DFT results

HISS+SOC run on Cs2PbF6(10-10) (P-3m1), thickness t = 11.1 Å finished: CBM depth below vacuum = 2.66 eV
PET-OMat-S (machine-learned potential) run on Nb2WMo (P4/mmm) finished: Voigt–Reuss–Hill shear modulus = 56.46 GPa, isotropic Young's modulus in the Voigt–Reuss–Hill (VRH) scheme = 156.0 GPa, elastic constant C11 = 336.6 GPa, elastic constant C12 = 160.6 GPa, elastic constant C13 = 160.9 GPa, elastic constant C33 = 338.4 GPa
PBEsol run on BaSr5S2Te2Se2 (Pm) finished: V/N = 31.8 A^3/atom
HSE06 run on KTeOF3 (P21), neutral F-site vacancy (VF) (site 1 of 3), cell size N_atoms = 24 finished: mean outward relaxation of the nearest neighbours around the defect = -0.097 Å, maximum host-atom displacement = 0.450 Å
PBEsol run on zirconium silicate (I41/amd), Zn replacing Zr (ZnZr), 1 in every 6 substituted (remark: doubtful: the moment doesn't fit the electron count, so bands are partly filled on this k-mesh) finished: cell spin magnetic moment = 1.69 Bohr magnetons, maximum spin magnetic moment on a single atom = 0.144 Bohr magnetons
TASK run on LaScP(100) (I4/mmm), thickness t = 8.3 Å finished: work function Φ = 2.56 eV
HSE06 run on Hf3ZrC2Sn2 (P3m1) (remark: doubtful: it includes the strain energy of another functional's geometry) finished: E_f = -0.87 eV per atom
r2SCAN+D3(BJ) run on Nb6WC2N5 (P1), neutral N vacancy (site 3 of 5), 28-atom cell finished: density of states within about 0.4 eV of the Fermi energy = 0.262 states/eV per atom